First-principles data

Task: estimate the r2SCAN-D4//ωB97X-D3(BJ) result for the gas-phase dissociation Ti(allyl)Cl3 → TiCl3 + allyl (remark: not checked against measurements).
Answer: bond cleavage energy at 0 K 1.84 eV

Q: What does CCSD(T)//ωB97X-D3(BJ) give for the gas-phase dissociation Et2O → CH3CHOCH2CH3 + H (parent molecule: diethyl ether) (remark: not checked against measurements)?
A: The bond cleavage energy at 0 K is 4.03 eV.

Q: What does ωB97M-V//ωB97X-D3(BJ) give for the gas-phase dissociation MgH(NH2) → Mg(NH2) + H (remark: not checked against measurements)?
A: The bond cleavage energy at 0 K is 3.10 eV.

Q: What does r2SCAN-D4//ωB97X-D3(BJ) give for the gas-phase dissociation ZrF4(C2H4) → ZrF4 + C2H4 (remark: not checked against measurements)?
A: The bond cleavage energy at 0 K is 0.33 eV.

Task: estimate the r2SCAN-D4//ωB97X-D3(BJ) result for In(SH)$_{2}$ → In(SH) + SH (gas phase) (remark: not checked against measurements).
Answer: bond cleavage energy at 0 K 1.54 eV

Q: What does PBE0-D3(BJ)//ωB97X-D3(BJ) give for the unimolecular decomposition of InCl$_{2}$(NH$_{3}$)(g) to InCl(NH$_{3}$)(g) and Cl(g) (remark: not checked against measurements)?
A: The bond cleavage energy at 0 K is 2.35 eV.

Task: estimate the r2SCAN-D4//ωB97X-D3(BJ) result for the unimolecular decomposition of CFClBrI(g) to CClBrI(g) and F(g) (remark: not checked against measurements).
Answer: bond cleavage energy at 0 K 4.26 eV

Task: estimate the ωB97M-V//ωB97X-D3(BJ) result for the gas-phase dissociation IrO2H2 → IrO2H + H (remark: not checked against measurements).
Answer: bond cleavage energy at 0 K 1.85 eV

Task: estimate the r2SCAN-D4//ωB97X-D3(BJ) result for the unimolecular decomposition of LaOF(g) to LaF(g) and O(g) (remark: not checked against measurements).
Answer: bond cleavage energy at 0 K 7.35 eV

Task: estimate the ωB97M-V//ωB97X-D3(BJ) result for the gas-phase dissociation GaH2Et → GaH2 + C2H5 (remark: not checked against measurements).
Answer: bond cleavage energy at 0 K 2.99 eV

Q: What does ωB97M-V//ωB97X-D3(BJ) give for Al(OH)$_{3}$ → Al(OH)$_{2}$ + OH (gas phase) (remark: not checked against measurements)?
A: The bond cleavage energy at 0 K is 5.56 eV.

Q: What does ωB97M-V//ωB97X-D3(BJ) give for the unimolecular decomposition of OsOF(g) to OsO(g) and F(g) (remark: not checked against measurements; a ground state's spin is unsure; spin-contaminated; lacks the spin-orbit correction)?
A: The bond cleavage energy at 0 K is 5.76 eV.

Task: estimate the B2GP-PLYP-D3(BJ)//ωB97X-D3(BJ) result for the unimolecular decomposition of ClCN(g) to CN(g) and Cl(g) (parent molecule: cyanogen chloride) (remark: not checked against measurements).
Answer: bond cleavage energy at 0 K 4.48 eV

Q: What does CCSD(T)//ωB97X-D3(BJ) give for the gas-phase dissociation MoO2Me → Mo(O)Me + O (remark: not checked against measurements; some of this molecule's thresholds have a large triples correction)?
A: The bond cleavage energy at 0 K is 6.64 eV.

Task: estimate the ωB97M-V//ωB97X-D3(BJ) result for the unimolecular decomposition of VBr$_{2}$(g) to VBr(g) and Br(g) (remark: not checked against measurements).
Answer: bond cleavage energy at 0 K 3.98 eV

Q: What does PBE0-D3(BJ)//ωB97X-D3(BJ) give for the gas-phase dissociation HN3 → NNN + H (parent molecule: hydrazoic acid) (remark: not checked against measurements)?
A: The bond cleavage energy at 0 K is 3.69 eV.